First-principles data

Compound & Symmetry & Method & Remark & Energy of formation [eV/atom] \\
\hline
AlInO$_3$ & C2/m & WC & doubtful: it includes the strain energy of another functional's geometry & -2.24 \\
InAlY$_2$N$_4$ & Cm & PET-OMAD-S+D3(BJ) (machine-learned potential) & - & -1.21 \\
NbTi$_2$N$_2$ & R3m & DFT-LDA & doubtful: it includes the strain energy of another functional's geometry & -1.67 \\
Na$_6$CS & P-6m2 & RPBE & doubtful: it includes the strain energy of another functional's geometry & 0.16 \\
NiPdGe$_2$ & Pmc2$_1$ & DFT-LDA & - & -0.44 \\
Ru$_2$NbSrSi$_2$ & P4mm & GGA-PBE & - & -0.32 \\
BaPd2As2 & C2/m & revTPSS & doubtful: it includes the strain energy of another functional's geometry & -0.73 \\
Al$_2$GaN$_3$ & P3m1 & MACE-MPA-0 (machine-learned potential) & - & -1.15 \\
SnSc$_2$SrO$_6$ & R32 & r²SCAN & - & -2.94 \\
rhombohedral Sb2SSeTe & R3m & GGA-PBE & doubtful: it includes the strain energy of another functional's geometry & -0.20 \\
Ta3MoO6 & R3 & r²SCAN & - & -2.19 \\
rhombohedral In2GaAlO6 & R3 & MACE-MPA-0 (machine-learned potential) & - & -2.11 \\